Computed values

1. Cu2CdSiS4 in I-42m: LDA (remark: doubtful: it includes the strain energy of another functional's geometry) enthalpy of formation -0.60 eV per atom
2. Ca2MgSe3 in Immm: v2-sregTM computed direct band gap 3.016 eV
3. Rb2PbCd2Te4 in No. 12, cell parameters taken from Rb2PbCd2Se4: HLE17 computed direct band gap 1.691 eV
4. Nb3Ru in No. 123: rSCAN electronic DOS in a window of about ±0.2 eV centered on the Fermi energy 0.512 states/eV per atom, average vF 5.799 10⁵ m/s
5. ZnAlAsSe in No. 160: r²SCAN mean atomic volume 22.8 Å³/atom
6. Cs3K2AgSb2 in No. 166: PBE0 computed band gap 2.22 eV
7. HfRuGa5 in No. 123: HSE06 lowest optical phonon frequency at Γ (imaginary shown as negative) 91.75 cm^-1
8. HgCdSTe in No. 156: PET-OMAD-S (machine-learned potential) modulus of rigidity (Hill average) 6.89 GPa, isotropic Young's modulus in the Voigt–Reuss–Hill (VRH) scheme 19.71 GPa, C11 63.43 GPa, C12 40.77 GPa, C13 35.90 GPa, C33 75.63 GPa
9. ZnBiI in Cmcm: r2SCAN+D3(BJ) (remark: doubtful: the gap is so narrow that the bands may be inverted) electron effective mass m* 0.07 m_e
10. MnCoNiIn in No. 216: r²SCAN enthalpy of formation -0.17 eV per atom
11. CaCuAl4Ge2 in No. 166, cell parameters taken from CaAuAl4Ge2: r2SCAN+rVV10+SOC electronic DOS in a window of about ±0.2 eV centered on the Fermi energy 0.203 states/eV per atom
12. NiCuTe in F-43m, -3% biaxial strain in the (001) plane: PBEsol+DMFT computed band gap 0.00 eV
13. strontium aluminate (SrAl2O4) in No. 62, cell parameters taken from CaAl2O4: r²SCAN (remark: without LO-TO splitting) highest Γ-point phonon frequency 823 cm^-1
14. ruthenium diselenide (RuSe2) in No. 12, under +1.2% shear between [001] and [010]: r2SCAN+D3(BJ) lowest optical phonon frequency at Γ (imaginary shown as negative) 105.6 cm^-1
15. NbRuPtPd in No. 47: LDA computed band gap 0.00 eV
16. VNb5N6 in No. 155: r²SCAN D_calc 7.897 g/cm3, average distance from each atom to its closest neighbor 2.187 Å, cell length a 5.062 Å, lattice parameter c 17.04 Å, mean V-site bond distance (CN = 6) 2.176 Å